MgPb3Sr2 [Cm] by r2SCAN → formation energy -0.52 eV/atom
Au3TeSe3Br [R3m] by r2SCAN → electron effective mass 0.47 m_e
lanthanum hafnate (La2Hf2O7) [C2/m] by r2SCAN → formation energy -3.78 eV/atom
SnGeSc4S8 [R3m], on the lattice of SnGeSc4Se8 by PBEsol → hole mass (harmonic mean over directions) 0.985 m_e
NaLa2TaO6 [P21/c], +4.5% shear strain between [010] and [001] by HSE06 → computed band gap 5.66 eV
Zn4SnS5 [R-3m] by PBEsol → volume 17.2 Å³/atom
Cs2Hg2Br2I3Cl [Pm], +0.8% uniaxial strain along [001] by r2SCAN → energy relative to the unstrained cell 0.011 meV/atom, uniaxial stress, positive in tension 0.045 GPa
Cr2Co3Sn2 [R3m], -1% biaxial strain in the (0001) plane by r2SCAN (remark: doubtful) → density of states within about 0.2 eV of the Fermi level 0.985 states/eV per atom, spin polarisation near the Fermi level 76.22 %, largest spin moment on one atom 3.037 μB
Co2NiSn2 [Pmma] by PET-OMat-S (machine-learned potential) → formation energy -0.10 eV/atom
Cl2Rb [I4/mmm], biaxially strained by +3% in the (110) plane, cell otherwise fixed by r2SCAN+D3(BJ) → electron effective mass 1.50 m_e
Co2Fe2Ni2Pd [Pm], Pm atomic arrangement with 42% mixed pairs by PBEsol → formation energy 0.07 eV/atom
ordered SrS0.25Se0.75 [P4/mmm] by r2SCAN → hole mass (harmonic mean over directions) 0.492 m_e
Al2CoCu [I4/mmm] by TM → volume 11.9 Å³/atom
B1 cadmium oxide, (001)-plane biaxial strain: +2% by vdW-DF3-opt2 → density of states within about 0.2 eV of the Fermi level 0.193 states/eV per atom, mean Fermi velocity 2.312 10⁵ m/s, energy relative to the unstrained cell 5.848 meV/atom, mean in-plane stress, positive in tension 3.450 GPa
NaRhS2 [P-3m1] by LDA → volume 17.1 Å³/atom
Sc2Mn4SiGeC2 [Amm2], +6.75% shear strain between [100] and [001] by r2SCAN → magnetic moment 0.70 μB/atom